Computed values

| crystal | case | functional | remark | electric quadrupole coupling constant C_Q of the O-17 nucleus [MHz] | EFG tensor asymmetry |
|---|---|---|---|---|---|
| low-density non-crystalline InGaZnO4 (mass density 5.24 g/cm³) | O atom (bonded to 2 Ga and 1 Zn; 3.85 Å from the defect) at interstitial H (charge +1; as a hydroxyl; nearest metals Ga at 2.4 Å, Ga at 2.5 Å, Zn at 2.9 Å, Zn at 3.1 Å and Ga at 3.2 Å) | r2SCAN meta-GGA | such values missed their lab check; a learned potential made the glass | 4.88 | 0.59 |